{"compound": "a-InGaZnO (In:Ga:Zn = 1:2:1)", "system": "Zn atom (neighbours O at 1.91, 1.93 and 1.94 Å; nearest metal Ga at 2.79 Å; 1.96 Å from the defect) at an O vacancy (charge +1; the missing O was bonded to 1 In, 2 Ga and 1 Zn; nearest metals Ga at 1.9 Å, Zn at 2.0 Å, In at 2.3 Å, Ga at 2.5 Å and Ga at 3.1 Å)", "method": "DFT (r2SCAN)", "remark": "not checked against measurements; a learned potential made the glass; the isotropic part lacks core polarization; this form is never the stable one in HSE06", "isotropic ⁶⁷Zn hyperfine coupling [MHz]": 72.9, "principal ⁶⁷Zn hyperfine value (smallest in size) [MHz]": 64.1, "principal ⁶⁷Zn hyperfine value (middle in size) [MHz]": 64.8, "principal ⁶⁷Zn hyperfine value (largest in size) [MHz]": 89.6}
{"compound": "a-InGaZnO (In:Ga:Zn = 1:1:4)", "system": "Zn atom (neighbours O at 1.89, 1.95 and 1.99 Å; nearest metal Zn at 2.89 Å; 1.95 Å from the defect) at an O vacancy (charge +1; the missing O was bonded to 1 In and 3 Zn; nearest metals Zn at 1.7 Å, Zn at 1.9 Å, In at 2.1 Å, Zn at 2.5 Å and Ga at 3.6 Å)", "method": "LAK on r2SCAN geometries", "remark": "not checked against measurements; a learned potential made the glass; it may ionize in a larger cell; the isotropic part lacks core polarization; this form is never the stable one in HSE06", "isotropic ⁶⁷Zn hyperfine coupling [MHz]": 78.0, "principal ⁶⁷Zn hyperfine value (smallest in size) [MHz]": 71.0, "principal ⁶⁷Zn hyperfine value (middle in size) [MHz]": 74.0, "principal ⁶⁷Zn hyperfine value (largest in size) [MHz]": 90.0}
{"compound": "a-InGaZnO (In:Ga:Zn = 1:1:2)", "system": "Zn atom (neighbours O at 1.90, 1.99, 2.02 and 2.31 Å; nearest metal Zn at 2.87 Å; 2.35 Å from the defect) at interstitial H (charge 0; as H on metal; nearest metals Zn at 1.7 Å, In at 2.2 Å, Zn at 2.4 Å, Zn at 2.6 Å and Zn at 3.2 Å)", "method": "DFT (r2SCAN)", "remark": "a learned potential made the glass; the structure isn't a minimum in HSE06; the isotropic part lacks core polarization; this form is never the stable one in HSE06", "isotropic ⁶⁷Zn hyperfine coupling [MHz]": -8.1, "principal ⁶⁷Zn hyperfine value (smallest in size) [MHz]": -6.9, "principal ⁶⁷Zn hyperfine value (middle in size) [MHz]": -8.2, "principal ⁶⁷Zn hyperfine value (largest in size) [MHz]": -9.3}
{"compound": "a-In-Zn-O (cation ratio In:Zn = 1:3)", "system": "Zn atom (neighbours O at 1.90, 1.95 and 2.03 Å; nearest metal Zn at 2.66 Å; 2.04 Å from the defect) at an O vacancy (charge +1; the missing O was bonded to 1 In and 3 Zn; nearest metals Zn at 2.0 Å, Zn at 2.2 Å, In at 2.4 Å, Zn at 2.8 Å and Zn at 3.4 Å)", "method": "HSE06 on r2SCAN geometries", "remark": "not checked against measurements; a learned potential made the glass; it may ionize in a larger cell; the isotropic part lacks core polarization; this form is never the stable one in HSE06", "isotropic ⁶⁷Zn hyperfine coupling [MHz]": 116, "principal ⁶⁷Zn hyperfine value (smallest in size) [MHz]": 107, "principal ⁶⁷Zn hyperfine value (middle in size) [MHz]": 116, "principal ⁶⁷Zn hyperfine value (largest in size) [MHz]": 125}
{"compound": "amorphous In-Zn oxide (In:Zn = 1:5)", "system": "Zn atom (neighbours O at 1.93, 1.98, 2.01 and 2.11 Å; H at 1.67 Å; nearest metal In at 2.95 Å; 1.67 Å from the defect) at interstitial H (charge 0; as H on metal; nearest metals Zn at 1.7 Å, Zn at 1.7 Å, Zn at 2.4 Å, Zn at 2.5 Å and Zn at 2.9 Å)", "method": "HSE06 on r2SCAN geometries", "remark": "a learned potential made the glass; the structure isn't a minimum in HSE06; the isotropic part lacks core polarization; this form is never the stable one in HSE06", "isotropic ⁶⁷Zn hyperfine coupling [MHz]": -53.7, "principal ⁶⁷Zn hyperfine value (smallest in size) [MHz]": -33.1, "principal ⁶⁷Zn hyperfine value (middle in size) [MHz]": -59.6, "principal ⁶⁷Zn hyperfine value (largest in size) [MHz]": -68.5}
{"compound": "a-In-Zn-O (cation ratio In:Zn = 1:2)", "system": "Zn atom (neighbours O at 2.00, 2.01, 2.08, 2.21 and 2.35 Å; H at 1.81 Å; nearest metal Zn at 3.01 Å; 1.81 Å from the defect) at interstitial H (charge 0; as H on metal; nearest metals Zn at 1.8 Å, Zn at 1.8 Å, Zn at 1.9 Å, Zn at 2.8 Å and In at 3.2 Å)", "method": "LAK on r2SCAN geometries", "remark": "a learned potential made the glass; the isotropic part lacks core polarization; this form is never the stable one in HSE06", "isotropic ⁶⁷Zn hyperfine coupling [MHz]": -18.2, "principal ⁶⁷Zn hyperfine value (smallest in size) [MHz]": -5.7, "principal ⁶⁷Zn hyperfine value (middle in size) [MHz]": -18.7, "principal ⁶⁷Zn hyperfine value (largest in size) [MHz]": -30.1}
{"compound": "a-Ga-Zn-O (cation ratio Ga:Zn = 1:2)", "system": "Zn atom (neighbours O at 1.94, 1.95, 1.98 and 2.04 Å; nearest metal Zn at 2.76 Å; 2.41 Å from the defect) at interstitial H (charge 0; as H on metal; nearest metals Zn at 1.8 Å, Zn at 2.3 Å, Zn at 2.4 Å, Ga at 2.7 Å and Ga at 2.8 Å)", "method": "LAK on r2SCAN geometries", "remark": "a learned potential made the glass; the structure isn't a minimum in HSE06; the isotropic part lacks core polarization; this form is never the stable one in HSE06", "isotropic ⁶⁷Zn hyperfine coupling [MHz]": -10.0, "principal ⁶⁷Zn hyperfine value (smallest in size) [MHz]": -8.2, "principal ⁶⁷Zn hyperfine value (middle in size) [MHz]": -10.7, "principal ⁶⁷Zn hyperfine value (largest in size) [MHz]": -11.3}
{"compound": "a-Ga-Zn-O (cation ratio Ga:Zn = 1:5)", "system": "Zn atom (neighbours O at 1.89, 1.94 and 2.03 Å; nearest metal Zn at 2.83 Å; 1.94 Å from the defect) at an O vacancy (charge +1; the missing O was bonded to 1 Ga and 2 Zn; nearest metals Ga at 1.8 Å, Zn at 1.9 Å, Zn at 2.0 Å, Zn at 3.2 Å and Ga at 3.2 Å)", "method": "DFT (r2SCAN)", "remark": "not checked against measurements; a learned potential made the glass; the isotropic part lacks core polarization; this form is never the stable one in HSE06", "isotropic ⁶⁷Zn hyperfine coupling [MHz]": 120, "principal ⁶⁷Zn hyperfine value (smallest in size) [MHz]": 112, "principal ⁶⁷Zn hyperfine value (middle in size) [MHz]": 114, "principal ⁶⁷Zn hyperfine value (largest in size) [MHz]": 133}
{"compound": "a-Ga-Zn-O (cation ratio Ga:Zn = 2:1)", "system": "Zn atom (neighbours O at 1.86, 1.86 and 1.92 Å; H at 1.68 Å; nearest metal Zn at 3.08 Å; 1.68 Å from the defect) at interstitial H (charge 0; as H on metal; nearest metals Zn at 1.7 Å, Zn at 2.8 Å, Ga at 3.2 Å, Ga at 3.3 Å and Ga at 3.4 Å)", "method": "LAK on r2SCAN geometries", "remark": "a learned potential made the glass; the isotropic part lacks core polarization; this form is never the stable one in HSE06", "isotropic ⁶⁷Zn hyperfine coupling [MHz]": -87.0, "principal ⁶⁷Zn hyperfine value (smallest in size) [MHz]": -54.0, "principal ⁶⁷Zn hyperfine value (middle in size) [MHz]": -96.0, "principal ⁶⁷Zn hyperfine value (largest in size) [MHz]": -112}
{"compound": "a-In-Zn-O (cation ratio In:Zn = 1:1)", "system": "Zn atom (neighbours O at 1.90, 2.01, 2.02 and 2.05 Å; nearest metal In at 2.97 Å; 4.91 Å from the defect) at an O vacancy (charge +1; the missing O was bonded to 1 In and 3 Zn; nearest metals In at 1.7 Å, Zn at 2.2 Å, Zn at 2.4 Å, Zn at 2.9 Å and Zn at 3.3 Å)", "method": "DFT (r2SCAN)", "remark": "not checked against measurements; a learned potential made the glass; it may ionize in a larger cell; the isotropic part lacks core polarization; this form is never the stable one in HSE06", "isotropic ⁶⁷Zn hyperfine coupling [MHz]": 10.2, "principal ⁶⁷Zn hyperfine value (smallest in size) [MHz]": 9.3, "principal ⁶⁷Zn hyperfine value (middle in size) [MHz]": 9.7, "principal ⁶⁷Zn hyperfine value (largest in size) [MHz]": 11.5}
{"compound": "low-density non-crystalline InGaZnO4 (mass density 5.53 g/cm³)", "system": "Zn atom (neighbours O at 1.99, 2.01, 2.01 and 2.05 Å; nearest metal Ga at 2.87 Å; 1.87 Å from the defect) at an O vacancy (charge +1; the missing O was bonded to 1 In, 1 Ga and 1 Zn; nearest metals Ga at 1.7 Å, Zn at 1.9 Å, In at 2.3 Å, Ga at 2.8 Å and Ga at 3.3 Å)", "method": "LAK on r2SCAN geometries", "remark": "not checked against measurements; a learned potential made the glass; the isotropic part lacks core polarization; this form is never the stable one in HSE06", "isotropic ⁶⁷Zn hyperfine coupling [MHz]": 37.3, "principal ⁶⁷Zn hyperfine value (smallest in size) [MHz]": 27.9, "principal ⁶⁷Zn hyperfine value (middle in size) [MHz]": 33.9, "principal ⁶⁷Zn hyperfine value (largest in size) [MHz]": 50.1}
{"compound": "amorphous In-Ga-Zn oxide (In:Ga:Zn = 2:1:2)", "system": "Zn atom (neighbours O at 1.89, 2.00, 2.00 and 2.04 Å; H at 1.95 Å; nearest metal Zn at 2.96 Å; 1.95 Å from the defect) at interstitial H (charge 0; as H on metal; nearest metals Zn at 1.7 Å, Zn at 2.0 Å, In at 3.1 Å, Ga at 3.1 Å and Zn at 3.3 Å)", "method": "DFT (r2SCAN)", "remark": "a learned potential made the glass; the structure isn't a minimum in HSE06; the isotropic part lacks core polarization; this form is never the stable one in HSE06", "isotropic ⁶⁷Zn hyperfine coupling [MHz]": -30.2, "principal ⁶⁷Zn hyperfine value (smallest in size) [MHz]": -21.0, "principal ⁶⁷Zn hyperfine value (middle in size) [MHz]": -30.9, "principal ⁶⁷Zn hyperfine value (largest in size) [MHz]": -38.7}